Calculated properties

With LAK on r2SCAN geometries, we obtain for an In atom (bonded to 5 O; 3.71 Å from the defect) at an O vacancy (charge +2; the missing O was bonded to 1 In and 2 Ga; nearest metals Ga at 1.8 Å, In at 1.9 Å, Ga at 2.9 Å, Ga at 3.2 Å and In at 3.7 Å) in a-In-Ga-O (cation ratio In:Ga = 1:1) (remark: such values missed their lab check, which had only other elements; a learned potential made the glass) a ¹¹⁵In quadrupolar coupling constant C_Q of 158 MHz. Calculations on SiH3SiHSiH3 adsorbed on Si-terminated TaSi2(10-12) precovered with 7.9 CH3 per nm² (1.53 nm² cell) with rev-vdW-DF2 (remark: the surface itself rearranges; the layer rearranges into a higher form than its reference, and a lower one may exist; an adsorbed state may be short-lived; the layer has a lower arrangement that the search missed) yield a Bader net charge Q$_{ads}$ of -0.60 e, a ΔΦ (after minus before adsorption) of 0.05 eV and a highest adsorbate normal-mode frequency (harmonic approximation) of 2178 1/cm.